First-principles data

## monoclinic HfO$_2$, H–N defect pair (H$_{\mathrm{i}}$–N$_{\mathrm{O}}$), charge -1, spin 1/2, on the O site with 3 Hf at a mean 2.08 Å, about C1 symmetry, nucleus: Hf with 7 O at 2.05 to 2.26 Å, 5.71 Å from the atom with the most spin
r2SCAN on HSE06 geometries results
remark: this charge is never the stable one
local spin population from Voronoi analysis: 0.013 electrons

## diamond cubic Si (space group Fd$\bar{3}$m, no. 227), Ti interstitial (Ti$_{\mathrm{i}}$), charge +1, spin 3/2, about Td symmetry, nucleus: Si with 4 Si at 2.35 to 2.42 Å and 1 Ti at 2.77 Å, 2.77 Å from the atom with the most spin, mean of 6 alike
DD-PBE0 on HSE06 geometries results
local spin population from Voronoi analysis: 0.112 electrons

## 4H-SiC (space group P63mc), Si on C's site next to interstitial H, 4H polytype, charge 0, spin 1/2, on the hexagonal site of C, about Cs symmetry, nucleus: Si with 4 C at 1.87 to 1.89 Å, 6.48 Å from the atom with the most spin
r2SCAN on HSE06 geometries results
remark: this charge is never the stable one
local spin population from Voronoi analysis: 0.013 electrons

## sinoite (Si$_2$N$_2$O), vacancy on the Si sublattice (V$_{\mathrm{Si}}$), charge -3, spin 1/2, about C1 symmetry, nucleus: Si with 3 N at 1.63 to 1.77 Å and 1 O at 1.65 Å, 3.01 Å from the atom with the most spin
PBEsol on HSE06 geometries results
local spin population from Voronoi analysis: 0.001 electrons

## β-Si$_3$N$_4$, vacancy–P defect pair (V$_{\mathrm{N}}$–P$_{\mathrm{Si}}$), charge -1, spin 1/2, on the N site with 3 Si at a mean 1.74 Å, about C1 symmetry, nucleus: P with 3 N at 1.74 to 1.78 Å, part of the defect and with the most spin
PBEsol on HSE06 geometries results
remark: this charge is never the stable one
local spin population from Voronoi analysis: 0.215 electrons

## alpha-quartz SiO$_2$ (space group P3$_2$21, no. 154), Ga–C defect pair (Ga$_{\mathrm{Si}}$–C$_{\mathrm{O}}$), charge 0, spin 1/2, about C1 symmetry, nucleus: Si with 3 O at 1.61 to 1.62 Å and 1 C at 1.83 Å, 1.83 Å from the atom with the most spin
PBEsol on HSE06 geometries results
local spin population from Voronoi analysis: 0.035 electrons

## rutile SnO$_2$, vacancy–F defect pair (V$_{\mathrm{Sn}}$–F$_{\mathrm{O}}$), charge -2, spin 1/2, about C1 symmetry, nucleus: F with 2 Sn at 2.05 to 2.07 Å, part of the defect, 4.54 Å from the atom with the most spin
PBEsol on HSE06 geometries results
local spin population from Voronoi analysis: 0.000 electrons